DFT results

| Formula | Symmetry | Theory | Result |
|---|---|---|---|
| orthorhombic In5Sc2Zn | No. 38 | r2SCAN meta-GGA | electron occupation of the 3d subshell per scandium atom 2.0; normalized first moment of the occupied Sc 3d projected density of states about EF -1.78 eV; electron occupation of the 3d subshell per zinc atom 10; normalized first moment of the occupied Zn 3d projected density of states about EF -7.55 eV; electron occupation of the 5s subshell per indium atom 1.1; normalized first moment of the occupied In 5s projected density of states about EF -5.78 eV |
| monoclinic C14H8Fe2N2O8Se2 | No. 4 | r2SCAN+rVV10 | electron occupation of the 2p subshell per carbon atom 2.5; band center ε_2p − E_VBM of occupied C states -5.74 eV; electron occupation of the 2p subshell per oxygen atom 4.4; band center ε_2p − E_VBM of occupied O states -5.94 eV; electron occupation of the 4p subshell per selenium atom 4.1; band center ε_4p − E_VBM of occupied Se states -2.65 eV |
| monoclinic In3Pd2Sr4 | No. 12 | r2SCAN meta-GGA | electron occupation of the 4d subshell per palladium atom 9.5; normalized first moment of the occupied Pd 4d projected density of states about EF -3.04 eV; electron occupation of the 5s subshell per indium atom 1.5; normalized first moment of the occupied In 5s projected density of states about EF -5.35 eV; electron occupation of the 5p subshell per indium atom 2.7; normalized first moment of the occupied In 5p projected density of states about EF -1.84 eV |
| orthorhombic CaCuS3Sc | No. 62 | r2SCAN meta-GGA | electron occupation of the 3d subshell per copper atom 9.7; band center ε_3d − E_VBM of occupied Cu states -2.20 eV; electron occupation of the 3d subshell per scandium atom 1.7; electron occupation of the 3p subshell per sulfur atom 5.1; band center ε_3p − E_VBM of occupied S states -3.15 eV |
| orthorhombic AuFr3Sn4 | No. 59 | r2SCAN meta-GGA | electron occupation of the 5d subshell per gold atom 9.7; band center ε_5d − E_VBM of occupied Au states -3.78 eV; electron occupation of the 5s subshell per tin atom 1.6; band center ε_5s − E_VBM of occupied Sn states -6.08 eV; electron occupation of the 5p subshell per tin atom 2.9; band center ε_5p − E_VBM of occupied Sn states -1.53 eV |
| rhombohedral Ag2In4LaPd | No. 166 | r2SCAN meta-GGA | electron occupation of the 5d subshell per lanthanum atom 2.2; normalized first moment of the occupied La 5d projected density of states about EF -1.84 eV; electron occupation of the 4f subshell per lanthanum atom 0.1; normalized first moment of the occupied La 4f projected density of states about EF -1.13 eV; electron occupation of the 4d subshell per palladium atom 9.4; normalized first moment of the occupied Pd 4d projected density of states about EF -3.15 eV |
| tetragonal Ga3Os | No. 136 | r2SCAN meta-GGA | electron occupation of the 5d subshell per osmium atom 7.2; band center ε_5d − E_VBM of occupied Os states -2.56 eV; electron occupation of the 4s subshell per gallium atom 1.1; band center ε_4s − E_VBM of occupied Ga states -6.02 eV; electron occupation of the 4p subshell per gallium atom 1.9; band center ε_4p − E_VBM of occupied Ga states -3.45 eV |
| cubic F6GdLiRb2 | No. 225 | r2SCAN meta-GGA | electron occupation of the 2p subshell per fluorine atom 5.7; band center ε_2p − E_VBM of occupied F states -1.51 eV |
| rhombohedral Cu2LaPt | No. 160 | r2SCAN meta-GGA | electron occupation of the 5d subshell per lanthanum atom 2.2; normalized first moment of the occupied La 5d projected density of states about EF -2.65 eV; electron occupation of the 4f subshell per lanthanum atom 0.2; normalized first moment of the occupied La 4f projected density of states about EF -2.36 eV; electron occupation of the 5d subshell per platinum atom 9.1; normalized first moment of the occupied Pt 5d projected density of states about EF -3.41 eV |
| monoclinic GaPtZn2 | No. 12 | r2SCAN meta-GGA | electron occupation of the 4p subshell per gallium atom 2.8; normalized first moment of the occupied Ga 4p projected density of states about EF -4.47 eV |
| hexagonal Al3PdPt2Zr3 | No. 189 | r2SCAN meta-GGA | electron occupation of the 4d subshell per zirconium atom 3.0; normalized first moment of the occupied Zr 4d projected density of states about EF -2.77 eV; electron occupation of the 4d subshell per palladium atom 9.2; normalized first moment of the occupied Pd 4d projected density of states about EF -4.43 eV; electron occupation of the 5d subshell per platinum atom 8.8; normalized first moment of the occupied Pt 5d projected density of states about EF -4.35 eV |
| La2PtAl | Amm2 | r2SCAN meta-GGA | electron occupation of the 5d subshell per lanthanum atom 2.1; normalized first moment of the occupied La 5d projected density of states about EF -1.76 eV; electron occupation of the 4f subshell per lanthanum atom 0.1; normalized first moment of the occupied La 4f projected density of states about EF -1.56 eV; electron occupation of the 5d subshell per platinum atom 8.9; normalized first moment of the occupied Pt 5d projected density of states about EF -3.48 eV |
| C24H24N2O8 | P-1 | r2SCAN+rVV10 | electron occupation of the 2p subshell per carbon atom 2.7; band center ε_2p − E_VBM of occupied C states -5.15 eV; electron occupation of the 1s subshell per hydrogen atom 0.6; band center ε_1s − E_VBM of occupied H states -5.88 eV; electron occupation of the 2p subshell per oxygen atom 4.6; band center ε_2p − E_VBM of occupied O states -3.44 eV |
| tetragonal AlAu2Pt | No. 99 | r2SCAN meta-GGA | electron occupation of the 5d subshell per gold atom 9.7; normalized first moment of the occupied Au 5d projected density of states about EF -4.75 eV; electron occupation of the 5d subshell per platinum atom 9.1; normalized first moment of the occupied Pt 5d projected density of states about EF -3.80 eV; electron occupation of the 3p subshell per aluminum atom 2.3; normalized first moment of the occupied Al 3p projected density of states about EF -5.19 eV |
| monoclinic Au2InLa8 | No. 12 | r2SCAN meta-GGA | electron occupation of the 5d subshell per lanthanum atom 2.3; normalized first moment of the occupied La 5d projected density of states about EF -1.18 eV; electron occupation of the 4f subshell per lanthanum atom 0.1; normalized first moment of the occupied La 4f projected density of states about EF -1.01 eV; electron occupation of the 5d subshell per gold atom 9.4; normalized first moment of the occupied Au 5d projected density of states about EF -4.93 eV |
| monoclinic AgAu2PtSn6 | No. 14 | r2SCAN meta-GGA | electron occupation of the 5d subshell per platinum atom 9.0; normalized first moment of the occupied Pt 5d projected density of states about EF -3.84 eV; electron occupation of the 4d subshell per silver atom 9.7; normalized first moment of the occupied Ag 4d projected density of states about EF -5.46 eV; electron occupation of the 5d subshell per gold atom 9.6; normalized first moment of the occupied Au 5d projected density of states about EF -5.02 eV |
| orthorhombic AlCu2SiSr | No. 44 | r2SCAN meta-GGA | electron occupation of the 3d subshell per copper atom 9.8; normalized first moment of the occupied Cu 3d projected density of states about EF -3.12 eV; electron occupation of the 3p subshell per aluminum atom 2.5; normalized first moment of the occupied Al 3p projected density of states about EF -3.09 eV; electron occupation of the 3p subshell per silicon atom 3.5; normalized first moment of the occupied Si 3p projected density of states about EF -2.83 eV |
| monoclinic Co5GaLa12 | No. 12 | r2SCAN meta-GGA | electron occupation of the 4s subshell per gallium atom 1.3; normalized first moment of the occupied Ga 4s projected density of states about EF -5.82 eV; electron occupation of the 4p subshell per gallium atom 2.2; normalized first moment of the occupied Ga 4p projected density of states about EF -1.20 eV |
| tetragonal Al9MgPd2 | No. 141 | r2SCAN meta-GGA | electron occupation of the 4d subshell per palladium atom 9.3; normalized first moment of the occupied Pd 4d projected density of states about EF -4.74 eV; electron occupation of the 3p subshell per aluminum atom 2.2; normalized first moment of the occupied Al 3p projected density of states about EF -4.25 eV |
| tetragonal AgAu3Ca2Ge4 | No. 115 | r2SCAN meta-GGA | electron occupation of the 4p subshell per germanium atom 3.2; normalized first moment of the occupied Ge 4p projected density of states about EF -3.23 eV |
| HfFeRhSn | F-43m | r2SCAN meta-GGA | electron occupation of the 5s subshell per tin atom 1.2; normalized first moment of the occupied Sn 5s projected density of states about EF -8.78 eV; electron occupation of the 5p subshell per tin atom 3.0; normalized first moment of the occupied Sn 5p projected density of states about EF -3.92 eV |
| tetragonal Mo2NaNpO8 | No. 82 | r2SCAN+U | electron occupation of the 6d subshell per neptunium atom 1.1; band center ε_6d − E_VBM of occupied Np states -5.63 eV; electron occupation of the 5f subshell per neptunium atom 4.1; band center ε_5f − E_VBM of occupied Np states -0.26 eV; electron occupation of the 4d subshell per molybdenum atom 3.4; band center ε_4d − E_VBM of occupied Mo states -6.35 eV |
| tetragonal CuIr2Rh | No. 99 | r2SCAN meta-GGA | electron occupation of the 4d subshell per rhodium atom 8.3; normalized first moment of the occupied Rh 4d projected density of states about EF -2.87 eV; electron occupation of the 5d subshell per iridium atom 7.9; normalized first moment of the occupied Ir 5d projected density of states about EF -3.84 eV; electron occupation of the 3d subshell per copper atom 9.7; normalized first moment of the occupied Cu 3d projected density of states about EF -2.86 eV |
| monoclinic Cl6Hg3SnTe2 | No. 12 | r2SCAN+rVV10 | electron occupation of the 5d subshell per mercury atom 9.9; band center ε_5d − E_VBM of occupied Hg states -5.57 eV; electron occupation of the 5s subshell per tin atom 1.1; band center ε_5s − E_VBM of occupied Sn states -8.45 eV; electron occupation of the 5p subshell per tin atom 1.8; electron occupation of the 5s subshell per tellurium atom 1.9 |